| Crystal | Space group | Theory | Average volume per atom [A^3/atom] |
|---|---|---|---|
| Lu2RuP | Amm2, no. 38 | r2SCAN | 19.4 |
| Pt7Au | Fm-3m, no. 225 | HSE06 | 15.4 |